DFT results

| Compound | System | Method | Remark | log10 k_fwd (s⁻¹) at 200 °C | log10 k_fwd (s⁻¹) at 300 °C | log10 k_fwd (s⁻¹) at 400 °C |
|---|---|---|---|---|---|---|
| SiH2I–I bond-breaking step SiH2I2* → SiH2I* + I* on Si-terminated t-WSi2(112) with 4.0 N(CH3)2 nm⁻² preadsorbed | periodic surface cell of 1.24 square nanometres | harmonic transition-state theory on RPBE//rev-vdW-DF2 | the barrier may be too high, as the path starts above the reactants' lowest state; the saddle has no imaginary mode on a rigid slab; the layer rearranges into a higher form than its reference, and a lower one may exist; the reactant is unbound in this method, so this means little | -11.1 | -7.1 | -4.2 |